r2SCAN-D4//ωB97X-D3(BJ) predicts that the removal of NCO from gaseous BH$_2$(NCO) to leave BH$_2$ (remark: not checked against measurements) has a BDE at 0 K of 5.73 eV. ωB97M-V//ωB97X-D3(BJ) gives the gas-phase dissociation GaMe(NiPr2) → Ga(NiPr2) + CH3 (remark: not checked against measurements) a BDE at 0 K of 1.01 eV. PBE0-D3(BJ)//ωB97X-D3(BJ) predicts that Br atom loss from gaseous CrBr$_2$ to form CrBr (remark: not checked against measurements) has a BDE at 0 K of 3.14 eV. B2GP-PLYP-D3(BJ)//ωB97X-D3(BJ) predicts that H atom loss from gaseous HCOOH to form O$_2$CH (parent molecule: formic acid) (remark: not checked against measurements) has a BDE at 0 K of 4.78 eV. ωB97M-V//ωB97X-D3(BJ) gives H atom loss from gaseous BH$_2$(NH$_3$) to form BH(NH$_3$) (remark: not checked against measurements; a ground state's spin is unsure) a BDE at 0 K of 4.08 eV. PBE0-D3(BJ)//ωB97X-D3(BJ) gives the gas-phase dissociation WF5(OtBu) → WF5 + OtBu (remark: not checked against measurements) a BDE at 0 K of 4.02 eV. ωB97M-V//ωB97X-D3(BJ) gives Br atom loss from gaseous WO$_2$Br to form WO$_2$ (remark: not checked against measurements; spin-contaminated) a BDE at 0 K of 4.12 eV. ωB97M-V//ωB97X-D3(BJ) predicts that the gas-phase dissociation SnCl3(OtBu) → SnCl2(OtBu) + Cl (remark: not checked against measurements) has a BDE at 0 K of 3.62 eV.